First-principles data

PdAu8Al2 (space group No. 12)
functional: r2SCAN meta-GGA
Pd 4d PDOS at EF (states/eV/Pd atom): 0.38
Au 5d PDOS at EF (states/eV/Au atom): 0.090
Al 3p PDOS at EF (states/eV/Al atom): 0.34

Sc2MoMn (space group No. 99)
functional: r2SCAN meta-GGA
Sc 3d PDOS at EF (states/eV/Sc atom): 0.98
Mo 4d PDOS at EF (states/eV/Mo atom): 0.50
Mn 3d PDOS at EF (states/eV/Mn atom): 0.79

Y2Ni5Zn5 (space group No. 47)
functional: r2SCAN meta-GGA
Y 4d PDOS at EF (states/eV/Y atom): 0.77
Ni 3d PDOS at EF (states/eV/Ni atom): 0.49
Zn 3d PDOS at EF (states/eV/Zn atom): 0.015

LaSc2In2 (space group No. 127)
functional: r2SCAN meta-GGA
La 5d PDOS at EF (states/eV/La atom): 0.97
La 4f PDOS at EF (states/eV/La atom): 0.13
Sc 3d PDOS at EF (states/eV/Sc atom): 1.08
In 5s PDOS at EF (states/eV/In atom): 0.050
In 5p PDOS at EF (states/eV/In atom): 0.35

Cu3TeS4 (space group Pmn21)
functional: r2SCAN meta-GGA
Cu 3d PDOS at EF (states/eV/Cu atom): 0.60
Te 5s PDOS at EF (states/eV/Te atom): 0.22
Te 5p PDOS at EF (states/eV/Te atom): 0.11
S 3p PDOS at EF (states/eV/S atom): 0.79

La4AgGeO (space group Cmcm)
functional: r2SCAN meta-GGA
La 5d PDOS at EF (states/eV/La atom): 0.84
La 4f PDOS at EF (states/eV/La atom): 0.10
Ag 4d PDOS at EF (states/eV/Ag atom): 0.048
Ge 4s PDOS at EF (states/eV/Ge atom): 0.009
Ge 4p PDOS at EF (states/eV/Ge atom): 0.15
O 2p PDOS at EF (states/eV/O atom): 0.021

TmV6Sn6 (space group P6/mmm)
functional: r2SCAN meta-GGA
Tm 5d PDOS at EF (states/eV/Tm atom): 0.14
V 3d PDOS at EF (states/eV/V atom): 0.50
Sn 5s PDOS at EF (states/eV/Sn atom): 0.010
Sn 5p PDOS at EF (states/eV/Sn atom): 0.091

La2AgAu4Al3 (space group No. 115)
functional: r2SCAN meta-GGA
La 5d PDOS at EF (states/eV/La atom): 0.99
La 4f PDOS at EF (states/eV/La atom): 0.097
Ag 4d PDOS at EF (states/eV/Ag atom): 0.073
Au 5d PDOS at EF (states/eV/Au atom): 0.099
Al 3p PDOS at EF (states/eV/Al atom): 0.63